First-principles data

crystal; space group; case; theory; remark; result
BaNa6As; R-3m; with the lattice vectors of BaNa6Sb; PBEsol; -; density of states within about 0.2 eV of the Fermi level 0.523 states/eV per atom
C14H10N4O4; P-1; at 0.5 GPa; HSE06+D3; -; computed band gap 4.23 eV
InGaSb2; R-3m; -; PBEsol+D3; -; "density of states within about 0.2 eV of the Fermi level 0.591 states/eV per atom; mean Fermi velocity 8.826 10⁵ m/s"
Ti4CoNiAl5; Pm; (010)-plane biaxial strain: -1%; CHGNet 0.3.0 (machine-learned potential); -; volume 15.5 Å³/atom
Hf2CrSi2; C2/m; spins alternating (010) planes; r2SCAN; -; volume 16.3 Å³/atom
VWB4; Pmmm; +2% uniaxial deformation along [100]; r2SCAN; -; "lattice constant a 3.089 Å; lattice constant b 3.104 Å; lattice constant c 5.232 Å; density 9.202 g/cm³; mean distance to the nearest neighbour 1.935 Å; shortest distance from W to its first shell of neighbours 2.350 Å"
Au3NbSe3Te; R3m; -; HSE06; -; computed band gap 1.35 eV
Rb3O4F; I4/mmm; -; PBEsol; -; density of states within about 0.2 eV of the Fermi level 1.360 states/eV per atom
BeCdHg4Zn2Te8; Cm; -; PBEsol; -; volume 31.1 Å³/atom
Hf2MnPt9; P4/mmm; no spin; HSE06; doubtful: it includes the strain energy of another functional's geometry; energy relative to the ferromagnetic start 4292 meV per Mn atom
SiH8; I-4m2; at 0.5 GPa; r2SCAN+D3(BJ); -; lowest optical phonon at the zone centre (negative if imaginary) 62.96 cm⁻¹
Rh7Cd; Fm-3m; -; LDA; -; density of states within about 0.2 eV of the Fermi level 1.226 states/eV per atom
CuNiO2; I4_122; (100)-plane biaxial strain: +1%; PET-MAD-S 1.6 (machine-learned potential); -; volume 10.2 Å³/atom
iron tetrafluoride; I-42m; -; HSE06+D3(BJ); -; largest spin moment on one atom 3.188 μB
velikite (Cu2HgSnS4); -; at 8 GPa; PET-OMAD-S (machine-learned potential); -; volume 19.0 Å³/atom
Mn5In; Cmmm; +1% uniaxial deformation along [010]; r2SCAN; doubtful: it relaxed to a cell whose proportions differ from the given one's by over 8%; magnetic moment 3.10 μB/atom